Calculated properties

Calculations on Ti$_{4}$SiC$_{2}$As(11$\bar{2}$0) (space group P$\bar{6}$m2) (4.6 Å thin film) with DFT (r2SCAN) yield a density of states N(E) averaged over approximately E$_{F}$ ± 0.2 eV of 0.414 states/eV per atom.
With DFT (r2SCAN), we obtain for Pd-site Co in Y$_{4}$Pd$_{2}$Ag (space group R$\bar{3}$m) (1 of 8 replaced) a density of states N(E) averaged over approximately E$_{F}$ ± 0.4 eV of 0.759 states/eV per atom.
With hybrid DFT (HSE06), we obtain for the (0001) surface of MgNi3 (space group P63/mmc) (8.2 Å film) (remark: doubtful: it includes the strain energy of another functional's geometry) an E$_{surf}$ of 1.17 J m-2.
With GW (G0W0 from r²SCAN), we obtain for GaAl$_{2}$PSb$_{2}$(100) (space group Imm2) (6.3 Å thin film) a calculated min. direct gap of 1.595 eV.
Calculations on a neutral H interstitial defect in LaCu$_{3}$Ga$_{4}$ (space group P4/mmm) (pure-element reservoirs, 32-atom supercell) with DFT-PBEsol yield a formation energy of -0.32 eV.
Calculations on a neutral Zn-site vacancy in MnNi$_{2}$Zn (space group Fm$\bar{3}$m) (32 atoms per supercell) with DFT (r2SCAN) yield an average outward displacement of the defect's nearest neighbors of -0.066 Å and a max. displacement of host atoms of 0.066 Å.
With hybrid DFT (HSE06), we obtain for AgInS$_{2}$(100) (space group Pmn2$_{1}$) (6.2 Å thin film) (remark: doubtful: it includes the strain energy of another functional's geometry) an E$_{surf}$ of 0.31 J m-2.
Calculations on PtAu$_{3}$(11$\bar{2}$0) (space group P$\bar{6}$m2) (5.6 Å thin film) with EAM (force field) yield an E$_{surf}$ of 0.72 J m-2.
With MACE-MPA-0 (machine-learned potential), we obtain for Pb3S2Br2 (space group C2/m) an incompressibility of 14 GPa.
Calculations on Ni2Ag2Cu2Al9 (space group P3m1) with DFT-PBEsol yield a density of states N(E) averaged over approximately E$_{F}$ ± 0.4 eV of 0.236 states/eV per atom.
Calculations on RaGa2Br6 (space group R3) with HSE06+D3(BJ) (remark: doubtful) yield a harmonic average of the effective mass of holes over crystal directions of 2.481 mₑ.
Calculations on MgY$_{2}$Sc(110) (space group P4mm) (14.9 Å thin film) with DFT (r2SCAN) yield an average nearest-neighbour interatomic distance of 3.160 Å, a slab thickness between the outermost nuclei of 12.88 Å and a shortest interatomic distance of 2.980 Å.